DFT results

Calculations on solute Sc atoms in tungsten carbide (WC) (P6̄m2, No. 187) (element-rich limits at μi = μi(pure element) or where a vacancy formation energy reaches zero, other compounds neglected) with r2SCAN (remark: this method missed its lab check; may not be converged with the cell's size; this route is in doubt) yield an equilibrium Ea for W-vacancy-assisted diffusion from the ground-state site, W-rich of 9.61 eV and an equilibrium activation energy for diffusion by the W vacancy mechanism, relative to its most stable site (C-rich limit) of 9.15 eV.